Simulation summary

| formula | space group | system | method | remark | result |
|---|---|---|---|---|---|
| fourth transition state in the aqueous cleavage of the Si-O bond of Si(OSiH3)2(OH)-OSiH3 (a cluster model of SiO2) by water (helped by F⁻) | - | 3 further explicit waters, etchant at 1 mol/L, associative path; at this point: Si-O breaks | ωB97M-V/SMD//B3LYP-D4 | - | Wiberg bond index of the Si–O bond to the leaving group 0.23; IAO partial charge of the central Si 1.88 e; IAO partial charge of the leaving oxygen atom -0.87 e |
| BN | F4̄3m | Sn_B at the (111) CTB, rotational twin, defect charge q = +1 | r2SCAN meta-GGA | - | Q_Bader(Sn), site nearest the fault plane 2.22 e; shortest interatomic distance from Sn at the site adjacent to the fault plane (closest site) 1.888 Å; net atomic charge of Sn from Bader analysis, far from the fault 2.22 e; nearest-neighbor distance of Sn far from the fault 1.886 Å |
| reaction Ir(NH₂)₃(g) + e⁻ → Ir(NH₂)₂⁺(g) + NH₂⁻(g) + e⁻ | - | - | B2GP-PLYP-D3(BJ)//ωB97X-D3(BJ) | not checked against measurements; a ground state's spin is unsure | minimum energy thermochemically required for the reaction at 0 K 10.83 eV |
| α-quartz SiO₂ | - | missing Si atom complexed with Si-site C (VSi–CSi), charge 0, atom: C with 4 O at 1.36 to 1.48 Å, part of the defect | PBEsol ΔSCF on r2SCAN geometries | such values missed their lab check | C 1s core-level shift with respect to C_Si in the 0 charge state -0.47 eV |
| m-HfO₂ | - | Hf-site Cr (CrHf), M_tot = 2 μ_B at q = 0, M_tot = 3 μ_B at q = -1 | r2SCAN meta-GGA | such energies were too low in their lab check | vertical emission energy for radiative capture of an electron by the defect in charge state 0 2.35 eV; vertical defect-to-conduction-band transition energy, initial charge -1 4.33 eV |
| a-In-Ga-Zn-O (In:Ga:Zn = 3:2:1) containing an H_i defect | - | 174-atom model no. 5 | DD-PBE0 + transition-state theory with r2SCAN prefactors | a learned potential made the glass; the activation energy is too high, to judge by measurements | activation energy Ea for diffusion of the defect with charge +1 between 100 and 400 °C 0.95 eV; log10 of the pre-exponential factor of the diffusion coefficient in cm²/s, q = +1, from 100 to 400 °C -2.1 |
| AlCl overlayer on Mo(110) | - | supercell area of 1.12 nm² | rev-vdW-DF2 | at best metastable in rev-vdW-DF2; lies above a mixture of thinner and denser layers in rev-vdW-DF2 | Φ(θ = 5.3 nm⁻²) 5.09 eV; mean Bader partial charge summed over each adsorbate, at 5.3 adsorbates per square nanometer 0.32 e |
| amorphous Si₃N₄ surface with 4.3 NH₂ nm⁻² and 4.3 NH nm⁻² | - | reaction N-H* + Ru(EtCp)(dmpd) → N-Ru(EtCp)* + Hdmpd (Ru(EtCp)(dmpd) = (2,4-dimethylpentadienyl)(ethylcyclopentadienyl)ruthenium) at a full inhibitor layer of acetic acid (bound by AcOH + NH2* → C2H3O2* + NH3; 4.3 per nm²), less one molecule per cell,, lateral cell area 1.16 nm², under 10 Pa of gas | transition-state theory on optB88-vdW//r2SCAN+rVV10 | not checked against measurements; from a constrained structure, not a true saddle; its edge-sharing tetrahedra may be unusually reactive; one patch of a glass that a learned potential made; the slab has a lower form; with estimated vibrations | lg(r_net / s⁻¹) per site, competing pathways excluded, T = 150 °C -23.6; lg(r_net / s⁻¹) per site, competing pathways excluded, T = 250 °C -19.2; lg(r_net / s⁻¹) per site, competing pathways excluded, T = 350 °C -16.2 |